DFT results

compound & case & method & remark & C_Q(¹¹⁵In) [MHz] & local spin population from Voronoi analysis [electrons] \\
\hline
cubic In2O3 & Al(In)–Mg(In) complex, charge 0, spin 1/2, on the In site with 6 O at a mean 2.18 Å and the In site with 6 O at a mean 2.19 Å, about C1 symmetry, nucleus: In with 6 O at 2.12 to 2.26 Å, 2.26 Å from the atom with the most spin & PBEsol on HSE06 geometries & a lower, rearranged state exists & -149 & -0.005 \\